compound & system & theory & remark & result \\
\hline
a Ga dangling bond (backed by three N) with added NH2 near the interface of Si3N4 on the polar faces of Al0.25Ga0.75N & 0.6 Å into the Al0.25Ga0.75N from interface 1, the metal face, (0001), of Al0.25Ga0.75N against Si3N4 & r²SCAN & one site in one model; a metastable level in HSE06; the glass itself may hold the carrier; a lower structure may be missing; the passivant also bonds to other atoms; the carrier is trapped on other atoms nearby; its depth differs with its charge; the same calculation in HSE06 missed its lab check & ε(+1/0) − E_VBM, Al₀.₂₅Ga₀.₇₅N 0.39 eV \\
an N vacancy near the interface of Al2O3 on Al0.25Ga0.75N(0001) & 6.1 Å into the Al0.25Ga0.75N from interface 2, the N face, (000-1), of Al0.25Ga0.75N against Al2O3, at a site bonded to 4 Ga & TASK & one site in one model; the same calculation in HSE06 missed its lab check & ε(+1/-1) − E_VBM, Al₀.₂₅Ga₀.₇₅N 2.93 eV \\